Simulation summary

tetragonal SbScTi (P4/nmm, No. 129), (0 0 1) slab | r²SCAN | surface energy σ 0.92 J/m2
cubic In5LiO8 (F-43m, No. 216), (1 0 0) slab | r2SCAN+rVV10 (remark: may be polar) | surface energy σ 1.15 J/m2
Ga2SeS (P-3m1), (0001) surface | r2SCAN+D4 | surface energy σ 0.12 J/m2
triclinic N9ScTi9 (P-1, No. 2), (1 0 3) slab | PBEsol | surface energy σ 1.59 J/m2
trigonal BaCu2GeS4 (P3121, No. 152), (10-14) slab | r2SCAN+rVV10 | surface energy σ 0.71 J/m2
stannite Cu2GeHgTe4, (0 0 1) slab | r²SCAN | surface energy σ 0.33 J/m2
triclinic Ca4N4Sn (P-1, No. 2), (1 1 3) slab | r²SCAN (remark: may be polar) | surface energy σ 1.27 J/m2
hexagonal Ga3Nb2Ti3 (P63/mcm, No. 193), (21-30) slab | r²SCAN | surface energy σ 2.23 J/m2
rhombohedral AlO3Sb (R3m, No. 160), (01-15) slab | r2SCAN+rVV10 | surface energy σ 1.11 J/m2
tetragonal Pt3Sb (I4/mmm, No. 139), (1 1 0) slab | r²SCAN | surface energy σ 0.47 J/m2
Ti3WMo2B4 (Amm2), (100) surface | r²SCAN | surface energy σ 3.54 J/m2
orthorhombic Ba2MgP2 (Cmc21, No. 36), (1 3 0) slab | r2SCAN+rVV10 | surface energy σ 0.71 J/m2
orthorhombic Al2SnTi5 (Fmmm, No. 69), (1 0 0) slab | r²SCAN | surface energy σ 1.71 J/m2
tetragonal AlMnNi14 (P4/mmm, No. 123), (0 0 1) slab | r²SCAN | surface energy σ 2.37 J/m2
monoclinic InO3Rb3 (P21/c, No. 14), (1 0 0) slab | r²SCAN | surface energy σ 0.27 J/m2
monoclinic Br48Sb15Tl (Cm, No. 8), (1 1 1) slab | r2SCAN+rVV10 | surface energy σ 0.16 J/m2